compound & case & theory & remark & vertical transition level relative to the valence band maximum of In$_{0.5}$Ga$_{0.5}$As, q = -2 → -3 [eV] & Franck-Condon relaxation energy in charge state -3 after the vertical transition from -2 [eV] & vertical transition level relative to the valence band maximum of In$_{0.5}$Ga$_{0.5}$As, q = -3 → -2 [eV] & Franck-Condon relaxation energy in charge state -2 after the vertical transition from -3 [eV] & ΔQ = (Σ m$_i$ ΔR_i²)^½ between charge states -2 and -3 [amu^½ Å] \\
\hline
In vacancy near the interface of pseudomorphic In$_{0.5}$Ga$_{0.5}$As on InP(001) & 2.2 Å deep in In$_{0.5}$Ga$_{0.5}$As, measured from interface 1, 4-fold coordinated by As & HSE06 & one site in one model; one charge is only metastable; a nearby site is lower; a lower state of another sort isn't counted; this method missed its lab check & 0.69 & 0.14 & 0.45 & 0.10 & 2.4 \\